DFT results

According to r²SCAN, Ga5CuSe8 (space group #111) (remark: without LO-TO splitting) has a top zone-centre optical mode of 286 cm^-1.
At the r²SCAN level, Cu2SiTe2Se (space group Cmc21) (remark: without LO-TO splitting) shows a top zone-centre optical mode of 364 cm^-1.
At the r2SCAN+rVV10 level, molybdenum oxide tetrafluoride (space group #14) (remark: without LO-TO splitting) shows a top zone-centre optical mode of 1084 cm^-1.
According to r2SCAN+U, Co3TeO8 (space group #186) (remark: without LO-TO splitting) has a top zone-centre optical mode of 754 cm^-1.
At the r²SCAN level, vanadium tetraphosphide (space group #15) (remark: without LO-TO splitting) shows a top zone-centre optical mode of 508 cm^-1.
According to r²SCAN, Ge2ON2 (space group #36) (remark: without LO-TO splitting) has a top zone-centre optical mode of 913 cm^-1.
According to r2SCAN+rVV10, AuK5P2 (space group #194) (remark: has imaginary modes; without LO-TO splitting) has a top zone-centre optical mode of 326 cm^-1.
According to r²SCAN, Fe6Ge5 (space group #12) (remark: without LO-TO splitting) has a top zone-centre optical mode of 326 cm^-1.